First-principles data

Formula  Space group  Case  Functional  Remark  Result
FeCo5Al6  Cmmm  (010) surface, 6.0 Å film  DFT (PBEsol)  -  workfunction 4.89 eV
titanium tungsten molybdenum sulfide (Ti2WMoS8)  Pmm2, no. 25  neutral v(S) center (next to 2 Ti and 1 W), 24-atom cell  GFN1-xTB (tight binding)  doubtful: it relaxed to a cell whose proportions differ from the given one's by over 8%  N(E) within ~0.4 eV of EF 0.736 states/eV per atom
Ti4GeSi  P4/mcc, no. 124  neutral v(Ti) center, 24-atom cell, from the pure elements  hybrid DFT (HSE06)  doubtful: it includes the strain energy of another functional's geometry  E_f 4.22 eV
vanadium hafnium tantalum carbide (VHf2TaC4)  R-3m, no. 166  (11-20)-oriented surface, 4.7 Å film  DFT (PBEsol)  -  surface energy σ 3.72 J/m^2
calcium platinum germanide (Ca2Pt2Ge)  Fdd2, no. 43  neutral v(Ge) center, 30-atom cell, from the pure elements  hybrid DFT (HSE06)  doubtful: it includes the strain energy of another functional's geometry  E_f 2.38 eV
NbSiSe  P4/nmm, no. 129  -  DFT (LDA)  -  N(E) within ~0.4 eV of EF 0.436 states/eV per atom
nickel bismuth selenide (Ni3Bi2Se2)  I213, no. 199  Te(Se) center, 1 in 8  DFT (PBEsol)  -  ΔE_sub 0.53 eV
InGa5Al2P2As6  Fmm2, no. 42  -  DFT (r2SCAN)  -  mean interatomic distance between gallium and its 4 nearest neighbouring atoms 2.443 angstrom
scandium indium chromium fluoride (ScInCrF6)  C2, no. 5  (100)-oriented surface, 8.7 Å film  PBEsol+U  -  net magnetization 0.44 μB/atom
Mg2TiGa intermetallic  P4/mmm, no. 123  -  DFT (PBEsol)  -  N(E) within ~0.4 eV of EF 0.562 states/eV per atom
barium calcium molybdenum oxide (Ba2CaMoO6)  C2/m, no. 12  neutral v(Ba) center, 30-atom cell  DFT (PBEsol)  -  total magnetization of the cell 2 μB; highest spin magnetic moment among all atomic sites 0.462 μB
PbBi3Fe3TiO12  P1  neutral O vacancy (site 12 of 12), 40-atom cell  DFT (r2SCAN)  not the ground state  total magnetization of the cell 28 μB; highest spin magnetic moment among all atomic sites 3.794 μB
EuCd2Sb2  P-3m1  neutral Cd-on-Eu antisite, 30-atom cell, from the pure elements  DFT (PBEsol)  -  E_f 2.76 eV
SrAu2In intermetallic  P63/mmc, no. 194  (10-10)-oriented surface, 8.3 Å film  MACE-MPA-0 (machine-learned potential)  -  surface energy σ 0.70 J/m^2
Ti5Pd intermetallic  Cmmm, no. 65  (100)-oriented surface, 8.7 Å film  DFT (PBEsol)  -  computed band-gap energy 0.00 eV
LaYSbBi  R3m, no. 160  -  DFT (PBEsol)  -  N(E) within ~0.4 eV of EF 0.198 states/eV per atom